r2SCAN meta-GGA gives Zr at the Σ13 symmetric tilt grain boundary of bcc Mo with boundary plane (510) and tilt axis [001] (Mo substitutional site, 2.2 Å off the boundary plane, 1 solute/0.76 nm²) (remark: this method missed its lab check) an energy change on moving the solute from a substitutional site in bulk Mo to the segregation site of -0.27 eV.